{"compound": "the Ru adatom on hcp Ru(11-20)", "system": "in a larger cell of 160 sites, ideal cut", "method": "RPBE", "remark": "not checked against measurements; uses lower magnetic states in which it wasn't relaxed; this ideal face wouldn't be stable in equilibrium", "formation energy E_f, bulk reference [eV]": 0.15}
{"compound": "amorphous oxide of In and Ga in the atomic ratio 1:1", "system": "O atom (bonded to 2 In and 1 Ga; 3.32 Å from the defect) at an O vacancy (charge +2; the missing O was bonded to 4 In; nearest metals In at 2.1 Å, In at 2.2 Å, In at 2.5 Å, In at 2.7 Å and Ga at 3.7 Å)", "method": "HSE06 on r²SCAN geometries", "remark": "such values missed their lab check; a learned potential made the glass", "¹⁷O C_Q [MHz]": 4.82}
{"compound": "restructured hydroxylated hexagonal La2O3(0001) carrying OH, following ligand exchange of 10.0 OH nm⁻² for Br", "system": "1.20 nm² surface cell", "method": "r²SCAN+rVV10", "remark": "a rebuilt layer, which a real surface needn't reach", "mean net atomic charge (Bader) of added Br with 2 La neighbors [e]": -0.72, "mean Br-La bond length for added Br bonded to 2 La [Å]": 3.053}
{"compound": "wurtzite AlN with 4.17% Mg and 4.17% Ti on the cation sublattice", "system": "no applied stress, one SQS realization with cell contents Al44Mg2Ti2N48, uniformly poled (one domain)", "method": "r²SCAN+rVV10", "remark": "not checked against measurements", "stiffness tensor element c11 [GPa]": 388, "stiffness tensor element c12 [GPa]": 141, "stiffness tensor element c13 [GPa]": 112, "stiffness tensor element c33 [GPa]": 350, "stiffness tensor element c44 [GPa]": 117}